First-principles data

With PBE0, we obtain for interstitial O (O_i) in monoclinic HfO2 a metastable acceptor level (0/−1) above Ev of 3.26 eV and a metastable double acceptor level (−1/−2) above Ev of 2.47 eV.
Calculations on the (001) surface of Ti8N5 (space group P-4m2) (ending in Ti2N over Ti and N) with r2SCAN yield an electron work function of 3.48 eV.
Calculations on the (10-11) surface of Cu2NiMn3O8 (space group R-3m) (ending in half a plane of Mn over Cu) with r2SCAN yield an electron work function of 3.92 eV.
Calculations on Ba3Mo2O18P4 (space group #2) with r²SCAN+U yield a formation energy per atom of -2.76 eV atom⁻¹.
With r²SCAN with HSE06 band edges, we obtain for substitutional La on the Hg site (LaHg) in BeHgSe2 (space group #33) (in the growth that favours it most) a formation energy (charge +1, Fermi level at VBM) of 0.48 eV and a formation energy (charge -1, Fermi level at VBM) of 4.03 eV.
With HSE06, we obtain for the (001) surface of Ca2MnAl2Si3O12(OH) (space group P21/m) (ending in Ca (out of CaO) over 2 O, 2 O (out of O2H), SiO, Si, Mn, O, CaO, O, O, Si, 2 O, 2 Al, 2 O, Si, O, O, CaO, O, Mn, Si, SiO, O2H, 2 O, O, CaO and 2 Al, from the bulk band edges) an E_vac − E_VBM of 6.71 eV.
With r2SCAN, we obtain for the (130) surface of Ti4ZnN2 (space group Cmcm) (ending in Zn over 3 Ti) an electron work function of 3.80 eV.
With r2SCAN, we obtain for a self-trapped hole polaron in Ge3O4 (space group #135) an E_trap of 0.28 eV, an energy level above the valence band maximum of 1.38 eV and a lattice deformation energy of 1.10 eV.